Compound; Symmetry; Case; Theory; Remark; Result; measured
YPt2Sn; P63/mmc, hexagonal; -; r2SCAN; -; computed band gap 0.0 eV; -
MnGeN2; I-42d, tetragonal; transition: Néel; PBE+U linear response, Monte Carlo; -; Néel temperature by linear response 422 K; MnGeN2 (Pna21): Néel temperature = 175 °C, or 448 K (approximate)
Nb2V3Ir; P63/mmc, hexagonal; -; r2SCAN; -; volume 15 Å³ per atom; -
Na2CaCrO4; Pmn21, orthorhombic; -; r2SCAN+U; the magnetic order is undecided; "largest atomic moment 1.54 μB; magnetisation 0.20 T; lead of parallel spins over the best other order 0.0 meV per magnetic atom"; -
Ba5PdTl2; Fmmm, orthorhombic; species: C2H2 H2; r2SCAN; -; "energy given off on taking up C2H2 4.45 eV per molecule; mass that the first step takes up as C2H2 0.9 %; energy given off on taking up H2 1.76 eV per molecule; mass that the first step takes up as H2 0.03 %"; -
Mn2GeO4; Pnma; -; r2SCAN+U; -; formation energy -2.0 eV per atom; -
Cs2HfSeS2; Cmcm; -; r2SCAN; -; formation energy -1.7 eV per atom; -
LiTi5Sn3; P-62m; -; PBE; -; net magnetic moment 0.0 μB per atom; -